First-principles data

We ran transition-state theory on r²SCAN+rVV10 on the reaction Mo(PhEt)2 → C16H19Mo* + H* (by C-H scission; Mo(PhEt)2 = bis(ethylbenzene)molybdenum) at a full inhibitor layer of (dimethylamino)trimethylsilane (bound by SiMe3(NMe2) → SiC5H14N* + ½ H2; 2.0 per nm²), less one molecule per cell, on bare Mo(110) slab (lateral cell area 1.54 nm², under 10 Pa of gas) (remark: not checked against measurements; a structure isn't fully relaxed; with estimated vibrations) and found that its log10 of the reaction probability per impingement at T = 250 °C is 0.0.